DFT results

Crystal; Space group; Case; Theory; Remark; Energy of substitution [eV]
SrIr5Zn7; C2; In substituting for Zn (next to 5 Ir, 1 Sr and 4 Zn), 1 in 14; HSE06; doubtful: it includes the strain energy of another functional's geometry; 0.16
MgPd₂Pt; P4/mmm; Zn_{Pd}, substituted fraction x = 1/16; r2SCAN; -; -0.81
D022 Pd₃Ta; I4/mmm; Au_{Pd} (site 2 of 2), substituted fraction x = 1/27; HSE06; -; 0.71
Nb3WSi2C6; P3m1; Mo substituting for Nb (site 1 of 3), 1 in 9; PBEsol; -; 0.71
In₂Rh₃Ti; P4/mmm; Ta_{Ti}, substituted fraction x = 1/4; LDA; doubtful: it includes the strain energy of another functional's geometry; 0.93
CuTi₅; Cmmm; Pt_{Cu}, substituted fraction x = 1/6; PBEsol; -; -1.93
In₂N₇Sc₃Y₂; R3m; O_{N} (site 3 of 7), substituted fraction x = 1/21; HSE06; doubtful: it includes the strain energy of another functional's geometry; -2.72
Pb2SeTe; Pmmn; Sb substituting for Te, 1 in 8; WC; -; 1.15
Rb2BaO2; C2/m; Cl substituting for O, 1 in 14; SevenNet-l3i5 (machine-learned potential); -; -1.14
LiBa2CuP2; P-6m2; Zn substituting for Li, 1 in 4; SevenNet-l3i5+D3(BJ) (machine-learned potential); -; 0.13
Ga₂MnS₃Te; P1; Ti_{Ga} (site 1 of 2), substituted fraction x = 1/10; SOGGA; doubtful: it includes the strain energy of another functional's geometry; -0.44
hexagonal B₂Mg; -; Ni_{Mg}, substituted fraction x = 1/8; PBEsol; -; 0.61
CuGa₄Rh₃; C2/m; Ir_{Rh} (12-fold site), substituted fraction x = 1/12; r2SCAN; -; 0.47
Ca₃Hf₄O₁₂Sr; Pm; In_{Ca} (site 2 of 3), substituted fraction x = 1/6; PBEsol; -; 5.19
CsCl-type RuSi; Pm-3m; Re substituting for Si, 1 in 16; LDA; doubtful: it includes the strain energy of another functional's geometry; 3.98
AgInSe₃Zn; Cm; Tl_{In}, substituted fraction x = 1/6; r2SCAN+rVV10; -; 1.16
BiO₆VZn₂; P1̄; Ti_{Bi}, substituted fraction x = 1/4; PBEsol; -; -2.94
CaCu₈Zn₄; C2/m; Hg_{Zn}, substituted fraction x = 1/8; r2SCAN+SOC; doubtful: it includes the strain energy of another functional's geometry; 0.68
Cs2NbBr2I4; I4/mmm; Ta substituting for Nb, 1 in 4; PBEsol; -; 0.11
SrAl4O7; C2/c; Na substituting for Al (site 1 of 2), 1 in 8; r2SCAN; -; 8.47
BiGaSb₂Te₆; P1; Se_{Te} (site 2 of 6), substituted fraction x = 1/18; BEEF-vdW; doubtful: it includes the strain energy of another functional's geometry; -0.78
Y2V2O7; Fd-3m; Ge substituting for V, 1 in 8; PBEsol; -; 1.72
Mo₃S₄Se₄V; Imm2; W_{Mo} (next to 4 S and 2 Se), substituted fraction x = 1/6; PBEsol; doubtful: it includes the strain energy of another functional's geometry; 0.14
NSbSr₂Zn; P2₁/m; In_{Zn}, substituted fraction x = 1/8; HSE06; doubtful: it includes the strain energy of another functional's geometry; 1.43
Ga6AlAsSb6; Imm2; Ge substituting for Sb (site 3 of 3), 1 in 12; HSE06; doubtful; 1.01
delafossite CuAlO2; R-3m; Zn substituting for Al, 1 in 7; r2SCAN+D3(BJ)-ATM; doubtful: it includes the strain energy of another functional's geometry; 4.88
AuBaGe; P6₃/mmc; Zn_{Au}, substituted fraction x = 1/8; optB88-vdW; doubtful: it includes the strain energy of another functional's geometry; 0.35
Al₂Hf₆Pt; P6̄2m; Cd_{Al}, substituted fraction x = 1/6; r2SCAN; -; 1.37
Ge₂HfTa₂; P4/mbm; Sb_{Ge}, substituted fraction x = 1/12; PBEsol; -; 1.73
HfRh4Zn2Al; P4/mmm; Ge substituting for Al, 1 in 4; r2SCAN; -; 0.88
Ba2SiS4; Ama2; Al substituting for Si, 1 in 4; PBEsol; -; 0.90
AlB2-type TiB2; P6/mmm; Ru substituting for Ti, 1 in 8; HSE06; -; 3.78